DFT results

| formula | symmetry | system | functional | remark | result |
|---|---|---|---|---|---|
| InAgYCa | F-43m, no. 216 | neutral point defect Ag_Ca, 32-atom simulation cell, with respect to the elemental phases | SCAN+rVV10 | doubtful: it includes the strain energy of another functional's geometry | formation energy 1.52 eV |
| Zn2Co2Ir2TiHf | P-4m2, no. 115 | - | LDA | doubtful: the average over energy may be far from the value at the Fermi level itself, and can even change the other way | density of states within about 0.4 eV of the Fermi level 0.392 states/eV per atom |
| ordered In0.75Ga0.25N | I-42m, no. 121 | - | r2SCAN | - | shear modulus (Hill average) 65.80 GPa; Young's modulus (Hill average) 172.3 GPa; elastic constant C11 200.3 GPa; elastic constant C12 126.2 GPa; elastic constant C13 126.9 GPa; elastic constant C33 196.3 GPa |
| WTa4C5 | C2/m, no. 12 | - | PBEsol | - | bulk modulus 352 GPa |
| CsNa2CuO2 | Fmmm | - | DD-RSH-CAM | - | theoretical band gap 5.11 eV |
| PdCo | P3m1, no. 156 | point defect Ir_Co (site 3 of 3), with 8.33% iridium | LDA | - | density of states within about 0.4 eV of the Fermi level 1.206 states/eV per atom; spin polarisation near the Fermi level -48.09 %; net spin moment of the cell 24.17 μB; largest spin moment on one atom 1.910 μB |
| Zn7S6Te | P1, no. 1 | point defect Cl_S (site 5 of 6), 1 out of 12 | PBEsol | doubtful: it relaxed to a cell whose proportions differ from the given one's by over 8% | substitution energy 1.64 eV |
| Ba2PtSi | Amm2 | Ge substituting for Si, 1 in 8 | r2SCAN+SOC | doubtful: it includes the strain energy of another functional's geometry | substitution energy -0.14 eV |
| IrLaSbO | P4/nmm, no. 129 | (1 0 0)-oriented surface, d_slab = 12.6 Å | HSE06 | doubtful | work function 3.54 eV |
| Y2LaMg5 | I4/mmm, no. 139 | neutral point defect V_Y, 40-atom simulation cell, with respect to the elemental phases | HSE06 | doubtful: it includes the strain energy of another functional's geometry | formation energy 1.48 eV |
| Sn2Ag2Ba | I4/mmm, no. 139 | point defect Ca_Ba, 1 out of 5 | r2SCAN | - | substitution energy 0.79 eV |
| Zn2PdNb | P4/mmm, no. 123 | - | r2SCAN | - | formation energy -0.31 eV per atom |